Calculated properties

PBEsol gives CaPdGa2Ge (space group I4mm, No. 107) a calculated Eg of 0.0 eV.
r2SCAN+rVV10 gives WRuNi2 (space group I-4m2) a calculated Eg of 0.0 eV.
HSE06 predicts that Ta2VC2Si (space group I4mm, No. 107) has a calculated Eg of 0.0 eV.
HSE06 predicts that WRu3N4 (space group Cmm2) has a calculated Eg of 0.0 eV.
evGW0@r2SCAN predicts that Cu2ZnSiS4 (space group Pmn21) (+1.5% uniaxial strain along [001]) has a calculated Eg of 2.4 eV. When unstrained Cu2ZnSiS4 (wurtz-stannite, Pmn21) is measured, the band gap is 2.99 eV (indirect, E perpendicular to c, extrapolated to 0 K).
HSE06 predicts that MnHg3Se4 (space group P-42m) has a calculated Eg of 0.6 eV.
HSE03 gives orthorhombic RuTe2 a calculated Eg of 1.0 eV. In experiments on RuTe2 (phase not stated), the band gap is 0.25 eV (thermal gap).
r2SCAN predicts that Zr3S2Se4 (space group P-3m1) has a calculated Eg of 0.6 eV.
r2SCAN gives TiVW2N4 (space group Pmm2) a calculated Eg of 0.0 eV.
GLLB-SC gives MgCN2 (space group R-3m, No. 166) a calculated Eg of 6.2 eV.
r2SCAN0 gives AgCuZnSnTe4 (space group I-4, No. 82) a calculated Eg of 1.4 eV.
SCAN0 gives LiInS2 (space group P-3m1, No. 164) a calculated Eg of 3.9 eV. Measurements on LiInS2 (Pna21) find a band gap of 3.57 eV (298 K).